Computed values

Task: estimate the PBEsol on HSE06 geometries result for F on O's site next to interstitial H in HfSiO4 (space group I41/amd) (charge -1, spin 1/2, about C1 symmetry) (remark: this charge is never the stable one).
Answer: total fluorine spin population 0.03 electrons, total hydrogen spin population 0.07 electrons, total hafnium spin population 0.61 electrons, total oxygen spin population 0.23 electrons and total silicon spin population 0.06 electrons

Q: What does r²SCAN on HSE06 geometries give for N substituting for O adjacent to F in an interstitial position in monoclinic ZrO₂ (net charge -1, electron spin 1/2, host O site with 3 bonds to Zr averaging 2.09 Å, symmetry close to C1) (remark: this charge is never the stable one)?
A: The total fluorine spin population is 0.08 electrons, the total nitrogen spin population is 0.79 electrons, the total oxygen spin population is 0.13 electrons and the total zirconium spin population is 0.00 electrons.